Simulation summary

Calculations on UPdNiO$_6$ (#102) with r2SCAN+U yield a mean Bader charge (Ni) of 1.41 e, a mean Bader charge (Pd) of 1.55 e, a mean Bader charge (U) of 3.04 e and a mean Bader charge (O) of -1.00 e.

With r2SCAN+U, we obtain for Ba2LuCrO6 (Fm-3m) a mean Bader charge (Ba) of 1.58 e, a mean Bader charge (Lu) of 2.16 e, a mean Bader charge (Cr) of 2.22 e and a mean Bader charge (O) of -1.25 e.

Calculations on V$_5$Ge (#65) with r2SCAN meta-GGA yield a mean Bader charge (V) of 0.25 e and a mean Bader charge (Ge) of -1.23 e.

With r2SCAN+rVV10, we obtain for ScBiS$_2$ (#15) a mean Bader charge (Bi) of 0.52 e, a mean Bader charge (Sc) of 1.86 e and a mean Bader charge (S) of -1.19 e.

Calculations on Sc5Si6 (Cmmm) with r2SCAN meta-GGA yield a mean Bader charge (Sc) of 1.47 e and a mean Bader charge (Si) of -1.22 e.

Calculations on PdNi$_3$TiZrHfAs$_4$ (#6) with r2SCAN meta-GGA yield a mean Bader charge (Hf) of 1.72 e, a mean Bader charge (Zr) of 1.64 e, a mean Bader charge (Ti) of 1.42 e, a mean Bader charge (Ni) of -0.19 e, a mean Bader charge (Pd) of -0.55 e and a mean Bader charge (As) of -0.92 e.

With r2SCAN meta-GGA, we obtain for Ga$_4$Zn$_4$Ba$_3$ (#71) a mean Bader charge (Ba) of 1.21 e, a mean Bader charge (Zn) of -0.29 e and a mean Bader charge (Ga) of -0.62 e.

Calculations on HfPuLiS$_4$ (#74) with r2SCAN meta-GGA yield a mean Bader charge (Li) of 0.91 e, a mean Bader charge (Pu) of 1.84 e, a mean Bader charge (Hf) of 2.26 e and a mean Bader charge (S) of -1.25 e.

Calculations on TaCrSi (Pnma) with r2SCAN meta-GGA yield a mean Bader charge (Ta) of 1.00 e, a mean Bader charge (Cr) of 0.41 e and a mean Bader charge (Si) of -1.40 e.

Calculations on AgGa(SeO4)2 (P-3) with r2SCAN meta-GGA yield a mean Bader charge (Ag) of 0.77 e, a mean Bader charge (Ga) of 2.12 e, a mean Bader charge (Se) of 3.00 e and a mean Bader charge (O) of -1.11 e.

With r2SCAN+U, we obtain for MoLi$_2$Na$_2$O$_4$ (#2) a mean Bader charge (Na) of 0.86 e, a mean Bader charge (Li) of 0.88 e, a mean Bader charge (Mo) of 2.25 e and a mean Bader charge (O) of -1.43 e.

With r2SCAN meta-GGA, we obtain for TiPd3In2 (P4/mmm) a mean Bader charge (Ti) of 1.54 e, a mean Bader charge (Pd) of -0.85 e and a mean Bader charge (In) of 0.51 e.